First-principles data

DFT (r2SCAN) run on Ta₅WV₄ (P4/mmm) finished: DOS within ~0.2 eV of EF = 1.456 states/eV per atom, Hill-averaged shear modulus GH = 56.19 GPa, polycrystalline Young's modulus (Hill) = 154.5 GPa, elastic stiffness coefficient c11 = 299.9 GPa, elastic stiffness coefficient c12 = 165.9 GPa, elastic stiffness coefficient c13 = 154.7 GPa
DFT (r2SCAN) run on ZrGe₂ (P6₂22) finished: DOS within ~0.2 eV of EF = 0.374 states/eV per atom
hybrid DFT (HSE06) run on CuIn₅ (P4/mmm), -4.5% biaxial strain in (100), no Poisson relaxation finished: DOS within ~0.2 eV of EF = 0.367 states/eV per atom, strain energy Es = 37.40 meV/atom, mean in-plane normal stress in the tension-positive convention = -6.052 GPa
hybrid DFT (HSE06) run on Ca₂Pt₂GaSn₃ (Cm), pressurized to 1 GPa finished: DOS within ~0.2 eV of EF = 0.278 states/eV per atom
hybrid DFT (HSE06) run on ordered Sr₀.₅Ca₀.₅N₂ (C2), pressurized to 8 GPa finished: DOS within ~0.2 eV of EF = 0.363 states/eV per atom
r²SCAN+rVV10 run on ZrSnSe₂Te₂ (P3̄m1), same cell size and shape as ZrPtSe₂Te₂ finished: DOS within ~0.2 eV of EF = 0.193 states/eV per atom
LAK run on HfV3Pb2C2 (P3m1) finished: DOS within ~0.2 eV of EF = 0.522 states/eV per atom
DFT (LDA) run on Mn₂Pd₃Ni (C2/m), -2.4% axial strain in the [010] direction finished: DOS within ~0.2 eV of EF = 0.785 states/eV per atom, spin polarization near the Fermi level = -10.26 %, max. atomic spin moment ms = 3.601 μ_B